W4Ti in R-3m, #166 | r²SCAN | volume 15.8 Å^3/atom
Tl2HgSnTe4 in I-42m | QSGW | QSGW direct band gap 1.22 eV